Calculated properties

In4GaP5 (Imm2) by PET-OMat-S (machine-learned potential) -> bulk modulus B 61 GPa